{"formula": "tetragonal Ta₂Si (ditantalum silicide)", "sg": "I4/mcm", "case": "freestanding 1.76 nm thick membrane with (101) surface orientation, made, slab of 27 atomic layers cleaved to leave Ta 0.34 Å above the underlying Si plane on each face", "xc": "RPBE on rescaled r²SCAN geometries", "remark": "not checked against measurements", "energy per atom relative to the bulk crystal at 0 K [eV per atom]": 0.279, "energy relative to bulk, normalised to the nominal surface area (T = 0 K) [J m-2]": 2.41}
{"formula": "second intermediate in the aqueous cleavage of the Ti-O bond of TiF3-OSi(OH)3 (a cluster model of a silicate of Ti) by H3PO4", "case": "3 further explicit waters, etchant at 1 mol/L, a path on which the metal first binds the new group; at this point: with the bond whole and a new group other than water on the metal", "xc": "B3LYP-D4/C-PCM", "r(Ti–O_leaving) [Å]": 2.223}
{"formula": "SrZrO₃ perovskite (2 Gd_Sr + 1 Sr vacancy per 8 f.u.)", "case": "lowest-energy configuration found, zero stress, space group Pm", "xc": "r²SCAN+rVV10", "remark": "not checked against measurements", "maximum O displacement from the ideal position [Å]": 0.67}
{"formula": "3C-SiC", "sg": "F-43m", "case": "Br on C's site, charge +1, no free-carrier scattering, 1e20 defects/cm³", "xc": "HSE06 (partly with r²SCAN force constants) + T-matrix and Boltzmann transport", "remark": "the same calculation in r2SCAN missed its lab check on dopants that give free carriers; the defect's scattering is probably a little low; from a small supercell, whose images affect the defect strongly", "average inverse relaxation time for phonon-defect scattering at 2 THz (force-constant change ΔK only) [ns⁻¹]": 0.14, "average inverse relaxation time for phonon-defect scattering at 3 THz (force-constant change ΔK only) [ns⁻¹]": 0.98, "average inverse relaxation time for phonon-defect scattering at 4 THz (force-constant change ΔK only) [ns⁻¹]": 5.2, "average inverse relaxation time for phonon-defect scattering at 6 THz (force-constant change ΔK only) [ns⁻¹]": 250, "average inverse relaxation time for phonon-defect scattering at 8 THz (force-constant change ΔK only) [ns⁻¹]": 110, "average inverse relaxation time for phonon-defect scattering at 12 THz (force-constant change ΔK only) [ns⁻¹]": 100}
{"formula": "detachment of the chd ligand from Rh in adsorbed Rh(chd), leaving both Rh and chd adsorbed on Rh(100)", "case": "chd: 1,3-cyclohexadiene", "xc": "rev-vdW-DF2", "remark": "this method missed its lab check; the barrier may be far too high, as the path may not begin at the reactant's lowest pose; DFT didn't follow the whole path", "activation energy from the adsorbed reactant [eV]": 1.66}
{"formula": "amorphous In-Ga-Zn oxide (In:Ga:Zn = 2:1:2)", "case": "O atom (bonded to 1 In, 1 Ga and 2 Zn; 2.52 Å from the defect) at interstitial H (charge -1; as H on metal; nearest metals Ga at 1.6 Å, Ga at 1.9 Å, Zn at 3.1 Å, In at 3.1 Å and Ga at 3.4 Å)", "xc": "r2SCAN meta-GGA", "remark": "such values missed their lab check; a learned potential made the glass; usually not the lowest form at this charge; includes a lasting rearrangement of the glass", "NQCC C_Q for ¹⁷O [MHz]": 4.13, "quadrupolar asymmetry parameter η_Q": 0.67}
{"formula": "aqueous-phase [WOF(OH)₃]−", "case": "distorted trigonal bipyramidal, doublet", "xc": "B3LYP-D4/C-PCM with no outer waters", "r(W–F) [Å]": 1.989, "tungsten–oxo bond distance [Å]": 1.733, "W–OH bond length [Å]": 1.976}
{"formula": "tetragonal strontium titanate", "case": "Pd substituting for Ti, charge -1, spin 1/2, about C1 symmetry, nucleus: Ti with 6 O at 1.80 to 2.06 Å, 3.91 Å from the atom with the most spin", "xc": "r²SCAN on HSE06 geometries", "remark": "not checked against measurements; some of the distortion may be the host's own", "quadrupole coupling constant eQV_zz/h for titanium-47 [MHz]": -25.9}
{"formula": "amorphous indium gallium zinc oxide with an atomic ratio of In:Ga:Zn = 3:1:1", "case": "mean spectrum of 8 random O atoms, no defects, quench #7, broadening = 1 eV, energy calibrated to expt. ZnO peak", "xc": "r²SCAN with a full core hole", "remark": "not checked against measurements; a learned potential made the glass", "absorption cross-section at the only O K-edge peak [Mb]": 0.98}
{"formula": "gaseous PEt", "case": "name: ethylphosphorus", "xc": "binary-encounter-Bethe (BEB) theory on G0W0 levels//ωB97X-D3(BJ)", "remark": "not checked against measurements", "10 eV total electron ionisation (EI) cross-section [Å²]": 0.218, "12 eV total electron ionisation (EI) cross-section [Å²]": 0.826, "15 eV total electron ionisation (EI) cross-section [Å²]": 2.02, "20 eV total electron ionisation (EI) cross-section [Å²]": 4.36, "30 eV total electron ionisation (EI) cross-section [Å²]": 7.55, "50 eV total electron ionisation (EI) cross-section [Å²]": 9.76}
{"formula": "Si₀.₅Ge₀.₅(100) in which the dimer Si carries OH and the dimer Ge carries H, alternating sides along the row", "case": "band of the Ge-H stretch of GeH bonded to three Si (one mode per cell) at the reacting site after the step O-H* + SiMe3(NMe2) → O-SiMe3* + HNMe2, in-plane cell area of 1.2 nm²", "xc": "DFT (PBEsol)", "remark": "one random arrangement of the alloy; the product may have lower forms", "harmonic normal-mode frequency [cm⁻¹]": 2026}
{"formula": "fluorinated anatase TiO2(101), with 5.2 terminal F and 5.2 bridging F per nm²", "case": "recoil ejection of O from the surface, PKA: O with 3 O–Ti bonds to the surface, depth from topmost atom: 1.99 Å, E_PKA = 11.64 eV, direction: outward normal, cell: 1.16 nm², temperature: 0 K, one trajectory", "xc": "r²SCAN molecular dynamics", "force on oxygen directed back towards the surface at 61.01 fs [eV/Å]": 0.85, "force on oxygen directed back towards the surface at 88.01 fs [eV/Å]": 0.21}
{"formula": "an O vacancy near the interface of orthorhombic HfO2(100) on amorphous SiO2", "case": "0.4 Å into the orthorhombic HfO2 from interface 2, at a site bonded to 2 Hf", "xc": "r2SCAN meta-GGA", "remark": "one site in one model; the same calculation in HSE06 missed its lab check", "trap energy above the o-HfO₂ valence band maximum, +2/0 transition [eV]": 3.84, "trap energy above the o-HfO₂ valence band maximum, 0/-2 transition [eV]": 4.45}
{"formula": "first intermediate in the aqueous cleavage of the Si-O bond of SiF3-OGa(OH)2(H2O) (a cluster model of a silicate of Ga) by acid hydrolysis with H3O⁺", "case": "3 further explicit waters, etchant at 1 mol/L, associative path; at this point: adduct", "xc": "B3LYP-D4/C-PCM", "r(Si–O_leaving) [Å]": 1.595}
{"formula": "layered hexagonal (held flat) AlN with Be on 16.7% of the cation sites and Ti on 16.7% of the cation sites", "case": "stress-free, one quasi-random Al32Be8Ti8N48 cell", "xc": "DFT-LDA", "remark": "not checked against measurements", "a-axis lattice parameter [Å]": 3.245, "cell length c [Å]": 4.152}
{"formula": "reaction Zr(MeCp)2(CH3)* → Zr(MeCp)(CH3)* + (MeCp)* on Al-terminated D023-ZrAl3(110)", "xc": "harmonic transition-state theory on rev-vdW-DF2", "remark": "this method missed its lab check on barriers; the barrier may be far too high, as the path may not begin at the reactant's lowest pose; an earlier saddle may be higher", "log10(k_f/s⁻¹) at 200 °C": 4.6, "log10(k_f/s⁻¹) at 300 °C": 6.2, "log10(k_f/s⁻¹) at 400 °C": 7.3, "lg(k_rev/s⁻¹) at 300 °C, site-normalised, unit coverages": 1.4}